* amorphous Al2O3 layer between (110)-oriented tungsten electrodes with an additional 6.2 oxygen atoms per square nanometre, Al atom (bonded to 5 O at 1.81 to 1.94 Å; 2.3 Å from the defect's centre; 3.4 Å into the amorphous Al2O3 from the electrode's outer plane) at an O vacancy (3.8 Å into the amorphous Al2O3 from the electrode's outer plane) in a stack: PBEsol ΔSCF on r2SCAN geometries (remark: atoms' shifts narrowly missed their lab check; one small model of the interface; the stack has a lower, rebuilt form; includes a wider rearrangement of the stack; a lower structure may be missing; a final state screened by an electron from the metal, up to 1 eV under the poorly screened one; the oxide's binding energies are probably too high) Al 2p BE (vs. E_F, calibrated to one measured line) 75.81 eV
* amorphous ternary oxide containing indium and gallium in a mole ratio of 1 to 5, Ga atom (neighbours O at 1.87, 1.89 and 1.94 Å; nearest metal Ga at 3.00 Å; 1.69 Å from the defect) with the most spin in its sphere at an O vacancy with one H 2.1 Å away (charge 0; as H on metal; the missing O was bonded to 3 Ga; the metals nearest to the vacant site are Ga at 1.7 Å, Ga at 2.2 Å, Ga at 2.4 Å, Ga at 3.2 Å and Ga at 3.4 Å): HSE06 on r2SCAN geometries (remark: not checked against measurements; a learned potential made the glass; this method's Ga and In couplings were 30 to 70% too small in two measured radicals; the isotropic part lacks core polarization; this form is never the stable one in HSE06) isotropic hyperfine parameter for ⁶⁹Ga 3970 MHz, gallium-69 principal hyperfine value of least magnitude 3887 MHz, principal ⁶⁹Ga hyperfine coupling constant of intermediate magnitude 3888 MHz, largest-magnitude principal value of the ⁶⁹Ga hyperfine tensor 4135 MHz
* β-Si3N4(0001) with 6.0 NH2/nm² and 6.0 NH/nm², band of the antisymmetric Si-N stretch of N bonded to Hf and two Si (one mode per cell) at the reacting site before the step N-H* + N-Hf(NH2)3* → (N)2Hf(NH2)2* + NH3 (earlier: HfCl4 binds at N-H and loses Cl as HCl, then NH3 replaces the grafted group's Cl with NH2, releasing HCl (three times)), supercell cross-section 1.5 nm²: rev-vdW-DF2 average bond length for the stretching mode 1.706 angstrom
* deposition of solid NiSi by Ni(PF3)4(g) + SiCl4(g) + 2 H2(g) → NiSi(s) + 4 PF3(g) + 4 HCl(g): optB88-vdW//rev-vdW-DF2 (remark: this method missed its lab check, putting depositions too far uphill) free energy of reaction, ΔG_r, at 200 °C and a partial pressure of 1 bar for each gas 0.77 eV, free energy of reaction, ΔG_r, at 300 °C and a partial pressure of 1 bar for each gas 0.12 eV, free energy of reaction, ΔG_r, at 400 °C and a partial pressure of 1 bar for each gas -0.51 eV
* diffusion of Mg along the fcc Cu Σ5 (210)[001] symmetric tilt GB: RPBE (remark: the same calculation in r2SCAN missed its lab check) energy penalty for substitutional occupancy by Mg relative to its most stable state there 0.10 eV, relative energy of the substitutional Mg–vacancy pair on Cu sites, referenced to the most stable Mg state there 0.00 eV, Mg interstitial(cy) energy relative to the Mg ground-state configuration there 0.25 eV
* amorphous Ga-Zn oxide (Ga:Zn = 1:5), O atom (bonded to 1 Ga and 3 Zn; 3.64 Å from the defect) at interstitial H (charge +1; as a hydroxyl; nearest metals Ga at 2.5 Å, Zn at 2.6 Å, Zn at 2.9 Å, Zn at 2.9 Å and Zn at 3.0 Å): HSE06 on r2SCAN geometries (remark: such values missed their lab check; a learned potential made the glass) ¹⁷O quadrupole coupling C_Q (eQV_zz/h) 5.46 MHz
* PH3 adsorption on AlN(10-10) bearing Al–OH and N–H terminations, one per top atom, non-dissociative adsorption, θ = 1.08 nm⁻²: RPBE-D3//r2SCAN+rVV10 (remark: not checked against measurements; the surface is metastable, as it has a lower form) adsorption energy, defined as E(adsorbate/surface) − E(surface) − E(free adsorbate) -0.27 eV
* orthorhombic lead zirconate, Mn at an interstitial site: r2SCAN with HSE06 band edges (remark: a lower state may be missing; less sure for a partly filled d or f shell; a charge may not be stable; an unsure finite-size correction; the host's gap is unsure) (-5/-4) charge transition level above the VBM 3.78 eV, (-5/-4) charge transition level below the CBM 0.08 eV
* amorphous ternary oxide containing indium and zinc in a mole ratio of 5 to 1, O atom (neighbours In at 2.15 Å (which has 5 O), In at 2.19 Å (5 O), In at 2.23 Å (5 O), In at 2.62 Å (5 O); 1.94 Å from the defect) at an O vacancy (charge 0; the missing O was bonded to 4 In; nearest metals In at 2.0 Å, In at 2.1 Å, In at 2.3 Å, In at 2.4 Å and In at 3.5 Å), broadening of 1 eV, energy axis shifted so the ZnO peak matches experiment: r2SCAN with half a core hole (remark: not checked against measurements; a learned potential made the glass; it may ionize in a larger cell) O K-edge σ_abs at peak 1 of 2 1.45 Mb, σ_peak (O K-edge, 2nd of 2 peaks) 0.72 Mb
* diamond-structure Ge (Fd-3m) in which Zn replaces 1.56% of the atoms (N_Zn = 6.8×10²⁰ cm⁻³), regularly spaced neutral dopants, constrained to the pristine r2SCAN cell, no SO coupling, CBM assigned to the L point: LAK on r2SCAN geometries (remark: the same calculation in HSE06 missed its lab check) Burstein–Moss shift of the undoped host at the same hole concentration in the rigid-band approximation 0.877 eV, optical hole mass with E_F shifted rigidly in the undoped host bands to give the same hole count 0.327 m₀, unscreened ħω_p (undoped host, rigid bands, same hole concentration) 2.40 eV
* encounter complex of Mo(CH2CHCHCH2)2 and SiH2Cl2 en route to the oxidative-addition product Mo(CH2CHCHCH2)2(SiH2Cl)Cl in the gas phase, triplet state: ωB97X-D3(BJ) S − S(separated reactants) at 298 K and 1 bar -166.3 J/(mol K), sum of Hirshfeld atomic charges Σq over the fragment from reactant 1 -0.10 e, excess of spin-up over spin-down electrons on the first reactant's atoms 1.93
* substitutional Al on Si sites at the (114)[1-10] symmetric tilt grain boundary of C11b-WSi2, one impurity atom per 0.82 nm²: DFT (PBEsol) (remark: not checked against measurements) segregation energy at the most stable site, relative to a substitutional site in bulk WSi2 (negative = favorable segregation) 0.06 eV